Formula & Symmetry & System & Functional & Remark & Result \\
\hline
2-atom Ir cluster on β-Si3N4(0001) with 6.0 Si-H and 6.0 NH per nm² & - & lowest-energy motif found, surface reactions not excluded & r²SCAN+rVV10 & it reacts with the surface, and a lower structure may well be missing & shortest Ir-Ir bond length in the cluster 2.44 Å; closest contact with a surface H atom 1.59 Å; sum of the Bader charges of the cluster atoms -1.00 e; Hirshfeld-partitioned net spin moment on the supported cluster 0.1 μ_B; cluster adhesion energy referenced to the unrelaxed gas-phase cluster in its supported shape (positive means bound) 6.49 eV \\
the gas-phase dissociation CuO2 → CuO + O & - & - & PBE0-D3(BJ)//ωB97X-D3(BJ) & not checked against measurements; the double hybrid and the other functionals disagree; a ground state's spin is unsure & BDE(0 K) 2.73 eV \\
InGaZnO₄ & P2/m & fluorine–hydrogen complex (Fᵢ–Hᵢ), Ga/Zn row ordering, +1 charge state, spin-1/2, near-C1 symmetry & r²SCAN on HSE06 geometries & a lower, rearranged state exists & summed spin population Σρ(F) 0.01 electrons; summed spin population Σρ(Ga) -0.02 electrons; summed spin population Σρ(H) 0.00 electrons; summed spin population Σρ(In) 0.00 electrons; summed spin population Σρ(O) 0.97 electrons; summed spin population Σρ(Zn) 0.03 electrons \\
adsorbate-free anatase TiO₂(101) & - & top Ti atom (originally bonded to 5 O) carrying 4 OCH3 (the surface has 4 H on its O atoms), 1.55 nm² slab cell & r²SCAN+rVV10 & a state may be metastable & Bader charge q of the titanium atom 2.31 e; total ligand charge from Bader analysis -2.15 e; distance the Ti atom is displaced outwards 2.48 Å; shortest bond length between the Ti atom and the surface 2.19 Å; remaining back-bond count of the Ti atom to the surface 2 \\